Simulation summary

1. bromellite (beryllia), +1% axial strain in the [11-20] direction: DFT (PBE) elastic strain energy 0.730 meV atom⁻¹, uniaxial stress (tension positive) 3.782 GPa
2. Cd2SeTe (R-3m), -1.2% biaxial strain in the (0001) plane: PET-MAD-S 1.6 (machine-learned potential) elastic strain energy 2.244 meV atom⁻¹, ⟨σ∥⟩ (tension positive) -1.173 GPa
3. ordered CuIn0.75Al0.25O2 (P2/m), +0.5% axial strain in the [001] direction: PET-OMAD-S (machine-learned potential) elastic strain energy 0.241 meV atom⁻¹, uniaxial stress (tension positive) 1.207 GPa
4. ordered Hf0.25Ti0.75O2 (P2/m), (001) plane strained biaxially by +1.2%: GFN1-xTB (tight binding) elastic strain energy 2.075 meV atom⁻¹, ⟨σ∥⟩ (tension positive) 2.841 GPa
5. ideal β-cristobalite germanium oxide, (110) plane strained biaxially by +1%: AM05 elastic strain energy 2.109 meV atom⁻¹, ⟨σ∥⟩ (tension positive) 1.583 GPa
6. Sn2SSe (Pmm2), +2% biaxial strain in the (001) plane: PBE+rVV10L elastic strain energy 6.144 meV atom⁻¹, ⟨σ∥⟩ (tension positive) 1.867 GPa
7. ZnCdMgO3 (P2_1), (001) plane strained biaxially by -1.5%: MACE-MPA-0+D3(BJ) (machine-learned potential) elastic strain energy 2.799 meV atom⁻¹, ⟨σ∥⟩ (tension positive) -2.325 GPa
8. V4BiAgO12 (P-1), -1.5% axial strain in the [010] direction: DFT (PBE) elastic strain energy 1.224 meV atom⁻¹, uniaxial stress (tension positive) -1.527 GPa
9. WTiO5 (Cc), (100) plane strained biaxially by +2.4%: PET-MAD-S 1.6 (machine-learned potential) elastic strain energy 8.769 meV atom⁻¹, ⟨σ∥⟩ (tension positive) 4.907 GPa
10. inverse perovskite AlTi3N, +3% axial strain in the [110] direction: DFT (PBE) elastic strain energy 3.165 meV atom⁻¹, uniaxial stress (tension positive) 2.781 GPa
11. ordered W0.5Mo0.5S1.5Se0.5 (Cm), (100) plane strained biaxially by +1.5%: PET-OMat-S+D3(BJ) (machine-learned potential) elastic strain energy 6.487 meV atom⁻¹, ⟨σ∥⟩ (tension positive) 3.670 GPa
12. gamma-Ni3Mo, [010]–[001] shear strain: +0.75%: EAM (force field) (remark: doubtful: it relaxed to a cell whose proportions differ from the given one's by over 8%) elastic strain energy -0.087 meV atom⁻¹, shear component of the stress tensor -0.137 GPa